Computed values

F on O's site in wurtzite BeO [P63mc] (charge -1, atom: Be with 3 O at 1.65 to 1.67 Å and 3 Be at 2.06 to 2.17 Å, 2.8 Å from the defect) was studied in r2SCAN ΔSCF (remark: such values missed their lab check, which had only other elements; functionals differ on Be's initial-state shifts), where its initial-state part of the Be 1s shift (relative to the perfect crystal) equals -1.42 eV and its final-state (screening) part of the Be 1s shift (relative to the perfect crystal) equals -0.72 eV.